First-principles data

cubic CdS (F-43m, #216), Cd monovacancy (V$_{\mathrm{Cd}}$) by HSE06 hybrid DFT -> charge-state transition level (4+/2+) referenced to the VBM 0.25 eV, charge-state transition level (4+/2+) under the CBM 1.86 eV, charge-state transition level (2+/0) referenced to the VBM 0.87 eV, charge-state transition level (2+/0) under the CBM 1.24 eV, charge-state transition level (0/2−) referenced to the VBM 1.06 eV, charge-state transition level (0/2−) under the CBM 1.04 eV
C15 HfMo$_{2}$(111) surface, outermost layer half a plane of Hf, subsurface Mo by r2SCAN meta-GGA -> workfunction 3.5 eV
Cu$_{2}$CdSiTeS$_{3}$(111) surface (Cm, #8), outermost layer S, subsurface Si, from the bulk band edges by r2SCAN meta-GGA -> E$_{vac}$ − E$_{CBM}$ 4.1 eV
bixbyite In2O3 (Ia-3), N on O's site next to a vacancy of O by HSE06 hybrid DFT (remark: the host may rearrange around N_O–v_O(+4)) -> metastable charge-state transition level (5+/4+) referenced to the VBM 0.31 eV, metastable charge-state transition level (5+/4+) under the CBM 2.30 eV, metastable charge-state transition level (4+/3+) referenced to the VBM 1.01 eV, metastable charge-state transition level (4+/3+) under the CBM 1.59 eV
monoclinic HfO$_{2}$, Sn-F pair (Sn$_{\mathrm{Hf}}$–F$_{\mathrm{O}}$) by HSE06 hybrid DFT -> metastable charge-state transition level (+/0) referenced to the VBM 4.38 eV, metastable charge-state transition level (+/0) under the CBM 1.31 eV, metastable charge-state transition level (0/−) referenced to the VBM 3.91 eV, metastable charge-state transition level (0/−) under the CBM 1.78 eV
HfZrO$_{4}$ (Pc, #7), La-Ga pair (La$_{\mathrm{Zr}}$–Ga$_{\mathrm{Hf}}$), an ordered alloy by HSE06 hybrid DFT (remark: the host may rearrange around Ga_Hf–La_Zr(0); the host may rearrange around Ga_Hf(+1); the host may rearrange around La_Zr(+2)) -> complex binding energy (Fermi level at the host's own trapped hole's level, positive means attraction) 0.94 eV
YScO$_{3}$ (Ibca, #73), interstitial O (O$_{\mathrm{i}}$), in the growth that favours it most by r2SCAN with HSE06 band edges (remark: further charges may be stable) -> formation energy (E$_{F}$ = E$_{g}$/2) 0.37 eV
CaScO(BO$_{3}$) (Pnma, #62), (110) surface plane, outermost layer half a plane of O, subsurface B, from the bulk band edges by r2SCAN meta-GGA -> IP 5.8 eV
MgSeO4 (Cmcm), Mg vacancy by r2SCAN with HSE06 band edges -> charge-state transition level (−/2−) referenced to the VBM 2.50 eV, charge-state transition level (−/2−) under the CBM 2.84 eV
BeZnSn$_{2}$As$_{4}$ (I-4, #82), H at an interstitial site (H$_{\mathrm{i}}$) by r2SCAN with HSE06 band edges -> ZPL energy for electron capture by the 0 charge state 0.72 eV, relaxation energy for electron capture in charge state 0 0.31 eV, average vibrational quantum for electron capture by a centre of charge 0 86 meV, classical nonradiative multiphonon (NMP) barrier for electron capture in charge state 0 0.13 eV, vertical emission energy for radiative electron capture by the 0 state 0.41 eV, PL FWHM (300 K, electron capture, initial charge 0) 0.40 eV
diamond-cubic Ge (Fd-3m, #227), substitutional Te impurity (Te$_{\mathrm{Ge}}$), in the growth that favours it most by r2SCAN with HSE06 band edges -> formation energy (E$_{F}$ = E$_{g}$/2) 2.06 eV
cubic Laves phase TaCo$_{2}$(110) surface, outermost layer half a plane of Co, subsurface TaCo by r2SCAN meta-GGA -> scalar surface stress ½ Tr f (positive if tensile) 2.0 N/m
stibnite (Sb$_{2}$S$_{3}$), Sb-site Mg (Mg$_{\mathrm{Sb}}$), site 4c at 0.03 0.25 0.17 by HSE06 hybrid DFT -> charge-state transition level (+/−) referenced to the VBM 0.63 eV, charge-state transition level (+/−) under the CBM 1.21 eV
wurtzite GaN (P63mc), Cd on Ga's site next to Cd on Ga's site by HSE06 hybrid DFT -> complex binding energy (Cd$_{\mathrm{Ga}}^{0}$ + Cd$_{\mathrm{Ga}}^{+}$ -> (Cd$_{\mathrm{Ga}}$–Cd$_{\mathrm{Ga}}$)$^{+}$, positive means attraction) 0.25 eV, complex binding energy (Cd$_{\mathrm{Ga}}^{0}$ + Cd$_{\mathrm{Ga}}^{0}$ -> (Cd$_{\mathrm{Ga}}$–Cd$_{\mathrm{Ga}}$)$^{0}$, positive means attraction) 0.21 eV, complex binding energy (Cd$_{\mathrm{Ga}}^{-}$ + Cd$_{\mathrm{Ga}}^{0}$ -> (Cd$_{\mathrm{Ga}}$–Cd$_{\mathrm{Ga}}$)$^{-}$, positive means attraction) 0.30 eV, complex binding energy (Cd$_{\mathrm{Ga}}^{-}$ + Cd$_{\mathrm{Ga}}^{-}$ -> (Cd$_{\mathrm{Ga}}$–Cd$_{\mathrm{Ga}}$)$^{2-}$, positive means attraction) -0.56 eV
Zn$_{2}$Sn$_{2}$SbAs$_{3}$(001) surface (C2, #5), outermost layer half a plane of Sb, subsurface Zn, from the bulk band edges by HSE06 hybrid DFT -> IP 4.7 eV
Mg4Se3S (Pmn21), N on Se's site, site 4b at 0.25 0.33 0.12 by r2SCAN+rVV10 with HSE06 band edges -> number of unpaired electrons in the 0 charge state 1, number of unpaired electrons in the -1 charge state 0.00
PbPt$_{2}$O$_{4}$(100) surface (P-1, #2), outermost layer O, subsurface O and 3 Pt and, on the other side, outermost layer O, subsurface PbO by r2SCAN meta-GGA -> mean surface energy γ 1.16 J/m^2, average isotropic surface stress (positive = tensile) 1.0 N/m
ZnV2O6 (Pbcn), N on O's site, site 8d at 0.08 0.12 0.6 by r2SCAN with HSE06 band edges (remark: further charges may be stable) -> PL FWHM (300 K, electron capture, initial charge 0) 0.60 eV
Cd4SeS3 (Pmn21), S on Cd's site, site 2a at 0 0.82 0.48 by HSE06 hybrid DFT -> charge-state transition level (2+/+) referenced to the VBM 0.31 eV, charge-state transition level (2+/+) under the CBM 1.74 eV, charge-state transition level (+/0) referenced to the VBM 0.53 eV, charge-state transition level (+/0) under the CBM 1.52 eV, charge-state transition level (0/−) referenced to the VBM 1.64 eV, charge-state transition level (0/−) under the CBM 0.41 eV
Ag$_{2}$InGaTe$_{4}$(001) surface (I-4, #82), outermost layer half a plane of AgGa, subsurface 2 Te, from the bulk band edges by HSE06 hybrid DFT -> IP 4.8 eV
FeCoAs (P-62m, #189) by r2SCAN meta-GGA -> formation energy per atom 0.0 eV atom⁻¹
Pt$_{2}$Si (I4/mmm, #139), dilute-limit Ag incorporation by r2SCAN meta-GGA (remark: it replaces Pt) -> solution energy at the solubility limit 0.89 eV, misfit volume ΔV 3.0 Å³ per solute atom
BaZnTe2O7 (Ama2), Te vacancy, site 4b at 0.25 0.43 0.25 by r2SCAN with HSE06 band edges (remark: further charges may be stable) -> number of unpaired electrons in the +2 charge state 0.00, number of unpaired electrons in the +1 charge state 1, number of unpaired electrons in the 0 charge state 0.00
GaSe (C2/m), P on Se's site, site 4i at 0.34 0 0.32 by DD-RSH-CAM (remark: further charges may be stable) -> charge-state transition level (0/−) referenced to the VBM 0.70 eV, charge-state transition level (0/−) under the CBM 1.82 eV
Mg$_{2}$Te$_{3}$O$_{8}$ (C2/c, #15) by r2SCAN meta-GGA -> E_above_hull 0.0 meV/atom, cohesive energy E$_{c}$ 4.28 eV atom⁻¹, ρ 4.89 g cm⁻³, formation energy per atom including spin-orbit coupling -1.729 eV atom⁻¹
CaCuO$_{2}$ (Cmmm, #65), neutral Ca monovacancy (V$_{\mathrm{Ca}}$), Ca-rich by r2SCAN meta-GGA (remark: Another defect let the crystal relax to a form that is 9 meV per atom lower, so the crystal is unstable at 0 K, and these numbers are for the undistorted form) -> energy of formation with atoms fixed at their unrelaxed positions 7.82 eV, change in net magnetic moment 0.0 Bohr magnetons
BiMnGeO$_{5}$(110) surface (C2/c, #15), outermost layer O, subsurface GeO by r2SCAN+U -> m$_{loc}$ of the uppermost Mn sites 3.31 Bohr magnetons
YBS$_{3}$O$_{12}$ (C2/c, #15), Y-site Mg (Mg$_{\mathrm{Y}}$), in the growth that favours it most by r2SCAN with HSE06 band edges (remark: further charges may be stable) -> defect formation energy at the valence band maximum (q = 0) 1.60 eV, defect formation energy at the valence band maximum (q = -1) 3.67 eV
ZnBe$_{3}$Se$_{4}$ (P-43m, #215), Zn-site Ce (Ce$_{\mathrm{Zn}}$) by r2SCAN with HSE06 band edges -> charge-state transition level (2+/+) referenced to the VBM 0.40 eV, charge-state transition level (2+/+) under the CBM 3.16 eV, charge-state transition level (+/0) referenced to the VBM 2.85 eV, charge-state transition level (+/0) under the CBM 0.71 eV, charge-state transition level (0/−) referenced to the VBM 3.51 eV, charge-state transition level (0/−) under the CBM 0.05 eV
Ni$_{2}$Ge(10-10) surface (P6$_{3}$/mmc, #194), outermost layer NiGe, subsurface 2 Ni by r2SCAN meta-GGA -> shift of the outer Ni atoms toward the vacuum, relative to the slab midplane -0.06 angstrom, shift of the outer Ge atoms toward the vacuum, relative to the slab midplane 0.02 angstrom
CoP$_{2}$(010) surface (P2$_{1}$/c, #14), outermost layer P, subsurface Co by r2SCAN meta-GGA -> shift of the outer P atoms toward the vacuum, relative to the slab midplane -0.01 angstrom
β-Ga$_{2}$O$_{3}$ (C2/m, #12), Li-N pair (Li$_{\mathrm{i}}$–N$_{\mathrm{O}}$) by PBE0 -> complex binding energy (N$_{\mathrm{O}}^{+}$ + Li$_{\mathrm{i}}^{+}$ -> (N$_{\mathrm{O}}$–Li$_{\mathrm{i}}$)$^{2+}$, positive means attraction) -0.18 eV, complex binding energy (N$_{\mathrm{O}}^{0}$ + Li$_{\mathrm{i}}^{+}$ -> (N$_{\mathrm{O}}$–Li$_{\mathrm{i}}$)$^{+}$, positive means attraction) 0.02 eV, complex binding energy (N$_{\mathrm{O}}^{-}$ + Li$_{\mathrm{i}}^{+}$ -> (N$_{\mathrm{O}}$–Li$_{\mathrm{i}}$)$^{0}$, positive means attraction) 0.56 eV